Within DFT-r2SCAN, foordite (tin niobate) (uniaxial strain ε = -2.4% along [100]) is found to have a static dielectric constant of 79.6.

B1 zinc oxide (uniaxial strain ε = -1% along [001]) was studied in DFT-r2SCAN, where its lowest optical phonon at the zone centre (negative if imaginary) equals 225.6 cm⁻¹.

AgMg2AlSe4 (I-42m, no. 121) was studied in DFT-r2SCAN, where its hole mass (harmonic mean over directions) equals 1.620 m_e.

BaAg2PtAu (I4mm, no. 107) (using the BaMg2PtAu cell parameters) was studied in DFT-PBEsol, where its resistivity from phonons at 300 K (in the basal plane) equals 17.97 μΩ cm, its resistivity from phonons at 300 K (along c) equals 11.16 μΩ cm, its electron-phonon coupling constant λ equals 0.230 and its electrons' mean free path at 300 K equals 14.48 nm.

Cu2CdGeTe4 (I-42m) (+0.8% uniaxial strain along [001]) was studied in DFT-PBEsol, where its volume equals 28.0 Å³/atom.

Cd2Be4S3Se3 (P3m1, no. 156) was studied in r²SCAN+rVV10, where its electron effective mass equals 0.30 m_e.

Within DFT-PBEsol, Cs2LiRhCl6 (P-3m1, no. 164) is found to have a lowest optical phonon at the zone centre (negative if imaginary) of 40.62 cm⁻¹, a mean electronic relative permittivity of 3.323, a long-wavelength refractive index (mean over directions) of 1.823 and a birefringence (extraordinary less ordinary index) of 0.007.

ZnSc2SeS3 (Cm, no. 8) was studied in DFT-r2SCAN (remark: doubtful: two programs disagree under PBEsol), where its electron effective mass equals 1.63 m_e.